Calculations on a (001) slab of tetragonal NbNiGe [I4/mmm, tetragonal] (slab thickness = 12.9 Å) with r2SCAN-L yield a WF of 3.32 eV.
With HISS, we obtain for the (101) surface of MnCo4 [I4/m] (8.7 Å film) a DOS within ~0.2 eV of E_F of 0.119 states/eV per atom, a spin polarisation near the Fermi level of 88.81 % and a largest atomic spin magnetic moment of 4.060 Bohr magnetons.
With DFT-PBEsol, we obtain for rhombohedral MoPd2 [R-3m, rhombohedral] a DOS within ~0.2 eV of E_F of 1.055 states/eV per atom and a Fermi velocity averaged over the Fermi surface of 4.201 10⁵ m/s.
Calculations on orthorhombic TiWGe2Si2 [F222, orthorhombic] with DFT-r2SCAN yield a Debye temperature from elastic wave velocities of 490.0 K.
Calculations on the V(S)⁰ defect (site 3 of 4) in monoclinic NbSnPt2S8 [C2/m, monoclinic] (24-atom supercell, referenced to the pure elements) with TM (remark: doubtful: it includes the strain energy of another functional's geometry) yield a formation energy E_f of 2.33 eV.
Calculations on a two-dimensional crystal of orthorhombic ordered In0.5Ga0.5Se [Pmma, orthorhombic] (2 ML) with DFT (LDA) yield a computed E_g of 1.07 eV.
Calculations on monoclinic Y5SiSe5 [C2/m, monoclinic] with DFT-r2SCAN yield an E_form of -1.99 eV per atom.
With r2SCAN+D3(BJ), we obtain for the Rb(i)⁰ defect in orthorhombic Rb2GeAs2 [Ibam, orthorhombic] (30-atom supercell, referenced to the pure elements) (remark: doubtful: it includes the strain energy of another functional's geometry) a formation energy E_f of 0.81 eV.
With DFT-r2SCAN, we obtain for a (110) slab of tetragonal Pt4AuCu [P4/mmm, tetragonal] (slab thickness = 7.8 Å) a surface formation energy of 1.83 J/m^2.
Calculations on a (100) slab of tetragonal NbPd2 [I4/mmm, tetragonal] (slab thickness = 8.4 Å) with r2SCAN+D3(BJ) yield a WF of 4.37 eV.
Calculations on a (100) slab of triclinic Pd5Au4Ag2 [P-1, triclinic] (slab thickness = 14.3 Å) with DFT-r2SCAN yield a mean nearest-neighbor separation of 2.778 angstrom, a vertical distance between the film's topmost and bottommost nuclei of 13.73 angstrom and a smallest interatomic separation of 2.731 angstrom.
With r2SCAN+rVV10, we obtain for the v(S)⁰ defect (next to 3 Mo) in orthorhombic Mo3VS4Te4 [Imm2, orthorhombic] (24-atom supercell, referenced to the pure elements) (remark: doubtful: it includes the strain energy of another functional's geometry) a formation energy E_f of 3.83 eV.
With r2SCAN+SOC, we obtain for tetragonal Cu3In [I4/mmm, tetragonal] (remark: doubtful: it includes the strain energy of another functional's geometry) an E_form of 0.01 eV per atom.
With r2SCAN+D3(BJ), we obtain for rhombohedral YHBrI [R3m, rhombohedral] a cell parameter a of 3.904 angstrom and a unit-cell parameter c of 22.15 angstrom.
With DFT-PBEsol, we obtain for Sn substituting for In (site 2 of 2) in In2Al5As5Sb2 [Cm] (1 in 6) (remark: doubtful) a ΔE_sub of 0.85 eV.
With DFT-PBEsol, we obtain for a (10-10) slab of rhombohedral Cs2SnHgBr6 [R-3, rhombohedral] (slab thickness = 9.2 Å) (remark: doubtful: the cells may differ in a second way, such as a distortion that only some of them made, so their differences needn't come from the stated change) a conduction band minimum below the vacuum level of 3.98 eV.
Calculations on monoclinic Pd3Au8 [C2/m, monoclinic] with DFT-HSE06 yield a DOS within ~0.4 eV of E_F of 0.220 states/eV per atom.
Calculations on a (001) slab of orthorhombic CoTeO3 [Pnma, orthorhombic] (slab thickness = 10.5 Å) with r2SCAN+rVV10 (remark: not the ground state; doubtful: the result may have an error that comes from the set-up or the analysis) yield a largest atomic spin magnetic moment of 2.582 Bohr magnetons.
With mBEEF, we obtain for tetragonal Ca3PBr2Cl [P4/mmm, tetragonal] an E_form of -2.13 eV per atom.
Calculations on Au2Ag2SnBi [I4mm] with SevenNet-0 (machine-learned potential) yield an E_form of -0.08 eV per atom.
With DFT-PBEsol, we obtain for a neutral P vacancy in PNO [I212121] (48-atom cell) a total magnetic moment per cell of 1 Bohr magnetons and a largest atomic spin magnetic moment of 0.158 Bohr magnetons.
Calculations on P substituting for Mg in LiNbO3-type MgTiO3 [R3c] (1 in 8) with DFT-PBEsol yield a ΔE_sub of 5.42 eV.
Calculations on orthorhombic HfV3Bi2 [Cmcm, orthorhombic] with DFT-r2SCAN (remark: doubtful) yield a DOS within ~0.4 eV of E_F of 0.463 states/eV per atom, a spin polarisation near the Fermi level of -54.10 % and a largest atomic spin magnetic moment of 1.834 Bohr magnetons.
Calculations on the (010) surface of SrInClBr2 [P21/m] (11.8 Å film) with DFT-r2SCAN yield a conduction band minimum below the vacuum level of 2.20 eV.
Calculations on Hf2Nb2CN2 [Imm2] with DFT-PBEsol yield a DOS within ~0.2 eV of E_F of 0.390 states/eV per atom.
Calculations on rhombohedral Mg4IrRh3 [R-3m, rhombohedral] with SevenNet-l3i5 (machine-learned potential) yield a volume of 15.3 Å^3/atom.
With DFT-PBEsol, we obtain for Cu4ZnCdGe2Te8 [C2] an avg. distance from Cd to its 4 NNs of 2.771 angstrom and an avg. distance from Zn to its 4 NNs of 2.638 angstrom.
With DFT-PBEsol, we obtain for the Ag(Cu) defect in tetragonal Rh3Cu [I4/mmm, tetragonal] (doped with 10% silver) a DOS within ~0.4 eV of E_F of 1.472 states/eV per atom.
Calculations on the (110) surface of InGaNAs [Pmc21] (13.2 Å film) with DFT (LDA) yield a conduction band minimum below the vacuum level of 4.87 eV.
Calculations on the V(Al)⁰ defect (next to 6 Al, 4 Cu and 4 Ir) in tetragonal Ru3IrCu2Al6 [P4/mmm, tetragonal] (48-atom supercell, referenced to the pure elements) with r2SCAN+rVV10 yield a formation energy E_f of 1.77 eV.
Calculations on hexagonal Ni3Fe [P63/mmc, hexagonal] with DFT-r2SCAN yield a DOS within ~0.2 eV of E_F of 0.648 states/eV per atom, a spin polarisation near the Fermi level of -60.06 % and a largest atomic spin magnetic moment of 3.188 Bohr magnetons. When Fe0.25Ni0.75 (Pm-3m) is measured, the ordered moment is 3.1 μB (single crystal, for Fe, 300 K, atomically ordered, neutron scattering).
Calculations on the Ag(i)⁰ defect in tetragonal Ag3CuIn8 [P422, tetragonal] (24-atom supercell, referenced to the pure elements) with DFT-PBEsol yield a formation energy E_f of 0.92 eV.